Calculated properties

Compound  Case  Theory  Remark  Result
α-cristobalite SiO2(101) at 4.9 NH2/nm²  etch step (*O)3Si(NH2) + HCl(g) → (*O)3SiCl + NH3(g) (HCl replacing NH2), 1.63 nm² surface cell  HSE06-D3(BJ)//r²SCAN+rVV10  r2SCAN+rVV10 missed its lab check on barriers; a higher saddle may lie on the way; a lower path may exist; the saddle covers only a later part of the step; the saddle covers only part of the step; the surface is metastable, as it has a lower form  E_a,rev (from adsorbed products) 1.04 eV
pristine (1-102) facet of α-Al2O3  etch step *AlF2 + HF(g) → *AlF2-F + H (on 1 O), where F is shared with Al (HF splitting its H-F bond; once the site has reacted with 2 HF), 1.22 nm² surface cell  RPBE//r²SCAN+rVV10  not checked against measurements; a barrierless path may exist; a higher saddle may lie on the way; the saddle covers only a later part of the step; the saddle covers only part of the step  reverse activation energy -0.06 eV
F-terminated Si(100)-(2×1), one F per dimer atom  etch step F(g) → F (on its neighbour Si), with the surface's Si-Si parted (the first reaction of F• near the C-Si back bond of (*Si)2CF2; once the site has reacted with 1 F2; C in place of the reacting Si atom), 1.18 nm² surface cell  RPBE//r²SCAN+rVV10  r2SCAN+rVV10 missed its lab check on barriers; a barrierless path may exist; a lower path may exist; another bond may react more easily; its electronic state is in doubt; semilocal DFT tends to lower or remove radicals' barriers; the etchant has already bound at the start; the path was followed in a higher electronic state; the saddle covers only part of the step; the saddle may be that of another motion  reverse activation energy 0.38 eV
a Si dangling bond (backed by two O and one Ge) near the interface of SiO2 on Ge(001)  1.1 Å into the amorphous SiO2 from interface 2, total charge 0, reaction: Si• + HCl → Si-Cl + H  HSE  one path at one site in one model; the products have a lower arrangement; not checked against measurements  reverse activation energy 0.19 eV; reaction energy 0.08 eV
threefold-coordinated Ga atom with one dangling bond and three As neighbours, near the interface between Al2O3 and In0.5Ga0.5As(110)  1.2 Å into the In0.5Ga0.5As from interface 1, the upper (110) face of In0.5Ga0.5As against Al2O3, total charge 0, reaction: Ga-H → bare Ga + H in a nearby bond  r²SCAN  one path at one site in one model; the bonds that change differ from those named; an end point may not be fully relaxed; the path dips below its end; not checked against measurements  reverse activation energy 0.32 eV; reaction energy 1.11 eV
GaN(0001), with NH2 on three in four of the top Ga atoms and NH3 on the rest  etch step *Ga + *NH2 + HF(g) + HF(g) → *Ga-F + HF(g) + NH3(g) (HF turning NH2 into NH3, with a second HF as the proton's relay), 1.05 nm² cell  rev-vdW-DF2//r²SCAN+rVV10  not checked against measurements; a barrierless path may exist; a higher saddle may lie on the way; the polar slab has an unscreened field; the saddle covers only a later part of the step; the saddle covers only part of the step  reverse activation barrier relative to the adsorbed products 0.16 eV
InAs (111)B (clean, 2x2 reconstruction)  reaction Sb(CH3)3(g) → Sb(CH3)2* + CH3* (dissociative adsorption) at two atoms of one trimer (bare As and bare As), 1.92 nm² surface cell  r²SCAN+rVV10  this method missed its lab check on barriers; other bonds change too  reverse activation energy 1.75 eV
anatase TiO2(001) without adsorbates  etch step CHF3(g) → CF2 (near the surface, with no covalent bond to it) + F (on 1 Ti) + H (on 1 O), with the surface's Ti-O parted (CHF3 breaking its C-F bond), 1.28 nm² surface cell  RPBE//r²SCAN+rVV10  not checked against measurements; a higher saddle may lie on the way; other bonds change too; the saddle covers only a later part of the step; the saddle covers only part of the step; the surface is metastable, as it has a lower form  reverse activation energy 0.17 eV
O vacancy close to the interface of polar 4H-SiC surfaces with nitrided SiO2  0.6 Å into the amorphous SiO2 from interface 2, the C face, (000-1), of 4H-SiC against nitrided SiO2, total charge 0, reaction: Si-C + H2O → Si-OH + H-C  HISS  one path at one site in one model; an end point may not be fully relaxed; may include a change elsewhere in the stack; not checked against measurements  reverse activation energy 2.21 eV
a-HfO2 with 6.7 OH/nm²  etch step *Hf + *OH + HCl(g) → *Hf-Cl + H2O(g) (HCl turning OH into H2O), 1.19 nm² surface cell  HSE06-D3(BJ)//r²SCAN+rVV10  not checked against measurements; a barrierless path may exist; a higher saddle may lie on the way; a lower path may exist; one patch of a glass that a learned potential made; the saddle covers only a later part of the step; the saddle covers only part of the step  reverse activation barrier relative to the adsorbed products 0.08 eV
AlN(10-10) fully covered by NH2 on the top Al sites and H on the top N sites, one per site  reaction N-AlMe(OiPr)* + NH3 + NH3 → N-Al(NH2)(OiPr)* + CH4 + NH3 (co-reactant's ligand exchange; following N-H* + AlMe2(OiPr) → N-AlMe(OiPr)* + CH4; the grafted Al is bonded to one N and one NH2 of the surface), 0.93 nm² surface cell  r²SCAN+rVV10  this method missed its lab check on barriers; a higher saddle may lie on the way; the saddle covers only a later part of the step; the saddle covers only part of the step  E_a,rev (from adsorbed products) 2.38 eV
a regular Si-Si bond near the interface of SiO2 on relaxed Si0.5Ge0.5(001)  0.7 Å into the Si0.5Ge0.5 from interface 2, total charge +1, reaction: Si-H-Si → Si-Si + H on a nearby anion  HSE  one path at one site in one model; the products have a lower arrangement; not checked against measurements  reverse activation energy 1.42 eV; reaction energy 0.41 eV
CoCl2 surface with (10-14) orientation  ligand transfer Cl* + Al(CH3)3 → CH3* + AlCl(CH3)2, which hands CH3 to a top Co atom (originally bonded to 5 Cl), 1.49 nm² surface cell  r²SCAN+rVV10  this method missed its lab check on barriers; a higher saddle may lie on the way; a lower path may exist; its electronic state is in doubt  reverse activation barrier relative to the adsorbed products 0.23 eV
bare Ge(001)-2×1 surface  reaction Ga (second layer) + Ge (top layer) → Ga (top layer) + Ge (second layer) (direct exchange between the top two layers; the two bonded atoms swap places directly, with no adatom or vacancy to help), 2.56 nm² surface cell  rev-vdW-DF2//r²SCAN+rVV10  not checked against measurements  reverse reaction barrier, largest minimum-to-saddle-point rise 1.16 eV
chlorine-passivated Si0.5Ge0.5(100)-2×1 surface with a single Cl bonded to every dimer atom  etch step (*Si)GeCl3 → *SiCl + GeCl2(g) (GeCl2 leaving; once the site has reacted with 2 Cl2), at the Ge that starts bonded to Cl at 2.18, Cl at 2.18, Cl at 2.20, Cl at 2.77 and Si at 2.53 Å, whose 2.18 Å bond breaks, whose 2.53 Å bond breaks, 1.22 nm² cell  r²SCAN+rVV10  this method missed its lab check on barriers; a lower path may exist; includes the strain of a crowded layer; may include the relief of strain in an etched pit; one random arrangement of the alloy; other bonds change too  E_a,rev (from adsorbed products) 0.98 eV
F-covered RuAl(110) (9.0 F/nm² on the terrace)  etch step *RuF3 + *F → RuF4(g) (the Ru is an adatom, and takes F from the terrace), 1.00 nm² surface cell  r²SCAN+rVV10  not checked against measurements; includes a rearrangement of the surface; its electronic state is in doubt; other bonds change too; r2SCAN+rVV10's magnetism here may be an artefact; the saddle may be that of another motion  reverse activation barrier relative to the adsorbed products 0.11 eV
mono-H-terminated Ge(111), one H per top-layer Ge  etch step (*Ge)SiBr3 + Br(g) → *Ge• + SiBr4(g) (Br• breaking the last Si-Ge back bond, from the Si side), 1.25 nm² surface cell  RPBE//r²SCAN+rVV10  r2SCAN+rVV10 missed its lab check on barriers; a barrierless path may exist; its electronic state is in doubt; semilocal DFT tends to lower or remove radicals' barriers  reverse activation barrier relative to the adsorbed products 1.74 eV; E_a,overall (largest rise from any state to a later one, incl. desorption) 0.24 eV
unsaturated bond on a Si atom bonded to three other Si atoms, close to the interface of SiO2 on Si(001), model 3  0.8 Å into the Si from interface 2, total charge 0, reaction: Si• + HCl → Si-Cl + H  RPBE  one path at one site in one model; the released atom ends up bonded, not free; may include a change elsewhere in the stack; not checked against measurements  reverse activation energy 1.02 eV
β-Si3N4(0001) with a NH2 coverage of 6.0 nm⁻² and a NH coverage of 6.0 nm⁻²  etch step (*N)SiF3 + HCl(g) + H2O(g) → *NH + H2O(g) + SiClF3(g) (HCl breaking the last Si-N back bond, with H2O as the proton's relay; once the site has reacted with 2 HF; the site also has a dative bond), 1.50 nm² surface cell  ωB97M-V//r²SCAN+rVV10 with a CCSD(T) cluster correction  r2SCAN+rVV10 missed its lab check on barriers; a higher saddle may lie on the way; other bonds change too; the by-product is still bonded; the reference surface relaxed to a lower form; the saddle covers only a later part of the step; the saddle covers only part of the step  reverse activation barrier relative to the adsorbed products 1.26 eV
threefold-coordinated Ga atom with one dangling bond and three As neighbours, near the interface between HfO2 and GaAs(110)  1.0 Å into the GaAs from interface 2, the lower (110) face of GaAs against HfO2, total charge 0, reaction: Ga• + H2O → Ga-OH + H  LC-ωPBE  one path at one site in one model; the dangling bond's spin starts on another atom; the released atom ends up bonded, not free; not checked against measurements  reverse activation energy 1.27 eV
Ge-centred dangling bond with Si₂Ge back-bonds near the SiO2/Si0.75Ge0.25(001) interface with Si0.75Ge0.25 at its own relaxed lattice constant  0.9 Å into the Si0.75Ge0.25 from interface 1, total charge 0, reaction: Ge• + NH3 → Ge-NH2 + H  r²SCAN  one path at one site in one model; the bonds that change differ from those named; the released atom ends up bonded, not free; not checked against measurements  reverse activation energy 0.04 eV
near-interface O vacancy in HfO2/Si(001)  1.1 Å into the amorphous HfO2 from interface 1, the upper (001) face of Si against HfO2, total charge 0, reaction: the O vacancy + H2 → 2 H on its cations  r²SCAN  one path at one site in one model; the bonds that change differ from those named; more than one step, with one saddle converged; not checked against measurements  reverse activation energy 1.03 eV
Ta(110) with 7.3 F per nm² on its terrace  etch step *TaF3 + *F → TaF4(g) (the Ta is an adatom, and takes F from the terrace), 1.23 nm² cell  rev-vdW-DF2//r²SCAN+rVV10  not checked against measurements  reverse activation barrier relative to the adsorbed products 0.41 eV
near-interface O vacancy in HfO2/Ge(001)  0.4 Å into the amorphous HfO2 from interface 1, the upper (001) face of Ge against HfO2, total charge +2, reaction: H in the O vacancy + H on a nearby anion → the vacancy + H2  HSE  one path at one site in one model; the vacancy has moved by the end; not checked against measurements  reverse activation energy 0.76 eV; reaction energy 0.88 eV
Ga dangling bond back-bonded to three N atoms near the interface of SiO2 on the polar faces of GaN  0.7 Å into the GaN from interface 1, the Ga face, (0001), of GaN against SiO2, total charge 0, reaction: among the atoms of Ga-H + H′2, a step that breaks Ga-O, Ga-H and H-H and forms Ga-H and H-H  HSE  one path at one site in one model; a more direct path may be much lower; the products have a lower arrangement; not checked against measurements  reverse activation energy 0.30 eV
pristine In0.5Ga0.5As(110) surface  etch step *InCl2 + Cl2(g) → *InCl2-Cl + Cl (on 1 As and 1 In), where Cl is shared with In (Cl2 splitting its Cl-Cl bond; once the site has reacted with 2 Cl2), 1.46 nm² surface cell  RPBE//r²SCAN+rVV10  not checked against measurements; a barrierless path may exist; a lower path may exist; a surface atom is also pulled from its site; the alloy is an ordered stand-in; the reacting atom has left the lattice; the saddle may be that of another motion  reverse activation energy 1.72 eV
a-Ta2O5 with 4.7 OH/nm²  reaction O-H* + O-Zr(C5H5)(NMe2)2* → (O)2Zr(C5H5)(NMe2)* + HNMe2 (later ligand exchange; following O-H* + ZrCp(NMe2)3 → O-Zr(C5H5)(NMe2)2* + HNMe2; the grafted Zr is bonded to one O of the surface; one surface proton has also moved), 1.27 nm² surface cell  ωB97M-V//r²SCAN+rVV10  r2SCAN+rVV10 missed its lab check on barriers; a higher saddle may lie on the way; one patch of a glass that a learned potential made; the forward barrier counts from a state in which a bond has already changed; the saddle covers only a later part of the step; the saddle covers only part of the step; the saddle may be that of another motion; the starting surface has a lower form  E_a,rev (from adsorbed products) 0.83 eV
threefold-coordinated Si atom bonded to two Si and one O, close to the Al2O3/Si(001) interface  0.6 Å into the Si from interface 1, the upper (001) face of Si against Al2O3, total charge 0, reaction: Si-H + NH3 → Si-NH2 + H2  RPBE  one path at one site in one model; the bonds that change differ from those named; the products have a lower arrangement; not checked against measurements  reverse activation energy 0.45 eV; reaction energy 0.43 eV
hydroxylated bixbyite In2O3(111) with 3.4 bridging OH/nm²  reaction OH* + EtSH → SEt* + H2O (surface group's replacement), 1.78 nm² surface cell  HSE06-D3(BJ)//r²SCAN+rVV10  not checked against measurements; a barrierless path may exist; a higher saddle may lie on the way; the saddle covers only a later part of the step; the saddle covers only part of the step  E_a,rev (from adsorbed products) 0.49 eV
a-HfO2/a-Al2O3 interface with a nearby oxygen vacancy  5.0 Å into the amorphous Al2O3 from interface 1, total charge +2, reaction: H in the O vacancy + H on a nearby anion → the vacancy + H2  HSE  one path at one site in one model; the vacancy has moved by the end; not checked against measurements  reverse activation energy 0.31 eV; reaction energy 0.95 eV
bare AlAs(001)-c(4×4)β  reaction PH2C(CH3)3(g) → PHC(CH3)3* + H* (dissociative adsorption) at the two atoms of one dimer (bare As and bare As), middle dimer in the block, 1.28 nm² in-plane cell  rev-vdW-DF2//r²SCAN+rVV10  r2SCAN+rVV10 missed its lab check on barriers; other bonds change too  reverse activation energy 0.47 eV
near-interface Ge dangling bond backed by three Ge, GeO2 on Ge(001)  0.9 Å into the Ge from interface 1, total charge 0, reaction: Ge• + H2O → Ge-OH + H  r²SCAN  one path at one site in one model; the bonds that change differ from those named; the released atom ends up bonded, not free; may include a change elsewhere in the stack; not checked against measurements  reverse activation energy 0.39 eV